DFT results

| crystal | case | method | remark | result |
|---|---|---|---|---|
| HfF4(ads) on bare β-phase Mo2N(001) | adsorbed as the whole molecule, 0.69 per square nanometre | r2SCAN+rVV10 | the surface is metastable, as it has a lower form | shortest F(adsorbate)-Mo(surface) bond length 2.19 Å; largest change in Hf-F bond length on adsorption 0.145 Å |
| MoF6 over Mo(110) half covered by a (2×1) O adlayer in threefold hollows | adsorbed as the whole molecule, 0.89 per square nanometre | rev-vdW-DF2 | partly dissociated, with a bond stretched by over 18%; at best metastable, as a reacted form is lower in r2SCAN+rVV10; a bond of the surface opens | shortest F(adsorbate)-Mo(surface) bond length 2.22 Å |
| MoF6/MoSi2(110) (tetragonal phase, Mo/Si-terminated) | - | rev-vdW-DF2 | - | shortest adsorbate-to-substrate F–Mo bond distance 2.18 Å; shortest adsorbate-to-substrate F–Si bond distance 1.84 Å; length of the longest Mo-F bond within the adsorbed species 2.15 Å |